| compound | symmetry | system | method | remark | result | measured |
|---|---|---|---|---|---|---|
| La3TiAl2O9 | Cmmm | - | LAK | - | density of electronic states g(E) within roughly 0.4 eV on either side of the Fermi level 0.168 states/eV per atom; spin polarisation in the vicinity of the Fermi level 64.59 %; largest local magnetic moment (spin contribution) 0.715 μ_B | - |
| CoNi3Si8 | C2/m | - | DFT-PBE | - | density of electronic states g(E) within roughly 0.4 eV on either side of the Fermi level 0.217 states/eV per atom | - |
| InCuO | C2/c | at 4 GPa | PBE+D3(BJ) | - | density of electronic states g(E) within roughly 0.4 eV on either side of the Fermi level 0.181 states/eV per atom | - |
| MgRh4O8 | R3m | - | DFT-r2SCAN | - | density of electronic states g(E) within roughly 0.4 eV on either side of the Fermi level 0.503 states/eV per atom | - |
| CsCl-type MnHg | Pm-3m | (111) biaxial strain, ε = +1.5% | DFT-PBE | - | density of electronic states g(E) within roughly 0.4 eV on either side of the Fermi level 0.619 states/eV per atom; largest local magnetic moment (spin contribution) 3.855 μ_B; strain energy 3.765 meV/atom; average in-plane stress (tensile positive) 2.332 GPa | unstrained MnHg (Pm-3m): ordered moment 3.9 μB (for Mn, neutron diffraction) |
| W5MoN6 | P-6m2 | at a pressure of 20 GPa | MS2 | - | density of electronic states g(E) within roughly 0.4 eV on either side of the Fermi level 0.476 states/eV per atom | - |
| ordered Hf0.25Zr0.25Ti0.5Si2 | C222 | - | LAK | - | density of electronic states g(E) within roughly 0.4 eV on either side of the Fermi level 0.307 states/eV per atom | - |
| Fe5Si3 | P63/mcm | (0001) biaxial strain, ε = +2% | RPBE | - | density of electronic states g(E) within roughly 0.4 eV on either side of the Fermi level 0.839 states/eV per atom; spin polarisation in the vicinity of the Fermi level -56.96 %; largest local magnetic moment (spin contribution) 1.958 μ_B | unstrained Fe5Si3 (Mn5Si3 type, P63/mcm): ordered moment 1.55 μB (for Fe, other of two inequivalent Fe sites) |
| Mn2CoNi | Pmmm | (001) biaxial strain, ε = -1% | DFT-PBEsol | - | density of electronic states g(E) within roughly 0.4 eV on either side of the Fermi level 1.254 states/eV per atom; largest local magnetic moment (spin contribution) 1.991 μ_B; strain energy 3.288 meV/atom; average in-plane stress (tensile positive) -4.969 GPa | - |
| ZrMo3N4 | P-3m1 | ordering with P3m1 symmetry, 12% of pairs unlike | r2SCAN+rVV10 | - | density of electronic states g(E) within roughly 0.4 eV on either side of the Fermi level 0.382 states/eV per atom; relative energy vs. P-3m1 ordering 0.000 meV/atom | - |
| HfTi5N6 | C2/m | - | DFT-PBEsol | - | density of electronic states g(E) within roughly 0.4 eV on either side of the Fermi level 0.397 states/eV per atom | - |
| Ta3W3C4 | P3m1 | - | DFT (LDA) | - | density of electronic states g(E) within roughly 0.4 eV on either side of the Fermi level 0.419 states/eV per atom | - |
| Ta2NbMoCo8 | P3m1 | (0001) biaxial strain, ε = +2.4% | PW91 | - | density of electronic states g(E) within roughly 0.4 eV on either side of the Fermi level 1.494 states/eV per atom; spin polarisation in the vicinity of the Fermi level -11.95 %; largest local magnetic moment (spin contribution) 1.263 μ_B | - |
| HfTaTiVSi8 | Cm | - | DFT-PBE | - | density of electronic states g(E) within roughly 0.4 eV on either side of the Fermi level 0.451 states/eV per atom | - |
| ordered Mg0.5Hg0.5Te5 | C2/m | - | DFT-PBE | - | density of electronic states g(E) within roughly 0.4 eV on either side of the Fermi level 0.328 states/eV per atom | - |
| Sn | P4/nmm | -2% uniaxial strain along [001] | WC | - | density of electronic states g(E) within roughly 0.4 eV on either side of the Fermi level 0.571 states/eV per atom | - |
| TaPtSe4 | C2/c | uniaxial strain ε = +0.75% along [010] | optB88-vdW | - | density of electronic states g(E) within roughly 0.4 eV on either side of the Fermi level 0.501 states/eV per atom | - |
| rubidium cobalt fluoride | Pm-3m | - | DFT-PBE | doubtful | density of electronic states g(E) within roughly 0.4 eV on either side of the Fermi level 0.770 states/eV per atom | - |
| MnFe2PtCo8 | Pmm2 | - | DFT-PBEsol | - | density of electronic states g(E) within roughly 0.4 eV on either side of the Fermi level 1.330 states/eV per atom; spin polarisation in the vicinity of the Fermi level -13.17 %; largest local magnetic moment (spin contribution) 2.584 μ_B | - |
| NiCu7In4 | P-3m1 | at 16 GPa | DFT-r2SCAN | - | density of electronic states g(E) within roughly 0.4 eV on either side of the Fermi level 0.232 states/eV per atom | - |
| TiCo6Ge3Si3 | P3m1 | - | DFT-r2SCAN | - | density of electronic states g(E) within roughly 0.4 eV on either side of the Fermi level 0.666 states/eV per atom; spin polarisation in the vicinity of the Fermi level -16.32 %; largest local magnetic moment (spin contribution) 1.001 μ_B | - |
| TiMoS2Se2 | P3m1 | uniaxial strain ε = +1% along [11-20] | PBE+D3(BJ) | doubtful: the average over energy may be far from the value at the Fermi level itself, and can even change the other way | density of electronic states g(E) within roughly 0.4 eV on either side of the Fermi level 0.288 states/eV per atom | - |
| BaMoP2O8 | C2/m | - | DFT-PBEsol | doubtful | density of electronic states g(E) within roughly 0.4 eV on either side of the Fermi level 0.244 states/eV per atom; spin polarisation in the vicinity of the Fermi level 99.21 % | - |
| La4Rh3 | I-43d | - | LAK | - | density of electronic states g(E) within roughly 0.4 eV on either side of the Fermi level 0.541 states/eV per atom | - |
| ordered Zr0.25Ti0.75Si2 | C222 | (001) biaxial strain, ε = +1% | DFT-PBE | - | density of electronic states g(E) within roughly 0.4 eV on either side of the Fermi level 0.368 states/eV per atom; strain energy 3.137 meV/atom; average in-plane stress (tensile positive) 3.368 GPa | - |
| ordered VW0.5Mo0.5Se4 | P-6m2 | - | DFT-PBE | - | density of electronic states g(E) within roughly 0.4 eV on either side of the Fermi level 0.249 states/eV per atom; spin polarisation in the vicinity of the Fermi level -23.24 %; largest local magnetic moment (spin contribution) 1.256 μ_B | - |
| Hf5SnN6 | C2/m | +2.4% biaxial strain in the (010) plane | SCAN | - | density of electronic states g(E) within roughly 0.4 eV on either side of the Fermi level 0.275 states/eV per atom | - |
| PbTiCSn | P3m1 | - | r2SCAN+rVV10 | - | density of electronic states g(E) within roughly 0.4 eV on either side of the Fermi level 0.460 states/eV per atom | - |
| ordered PtGe0.125Si0.875 | Pm | - | revTPSS | - | density of electronic states g(E) within roughly 0.4 eV on either side of the Fermi level 0.254 states/eV per atom | - |
| NbMo7N8 | P3m1 | - | DFT-PBEsol | - | density of electronic states g(E) within roughly 0.4 eV on either side of the Fermi level 0.436 states/eV per atom | - |
| Nb3WS8 | Imm2 | - | SCAN | doubtful | density of electronic states g(E) within roughly 0.4 eV on either side of the Fermi level 0.525 states/eV per atom | - |
| TaMo3S6Se2 | Pm | - | GFN1-xTB (tight binding) | - | density of electronic states g(E) within roughly 0.4 eV on either side of the Fermi level 0.302 states/eV per atom | - |